First-principles data

Σ99 (771)[1-10] symmetric tilt grain boundary in fcc Ir by LAK + Landauer transport (remark: the same calculation in r2SCAN missed its lab check) -> ASR (area-specific resistance) 0.444 fΩ m², 1 − T̄ (T̄ = mean electron transmission probability) 46.7 %, Landauer G/A 1.051 ×10¹⁵ S/m²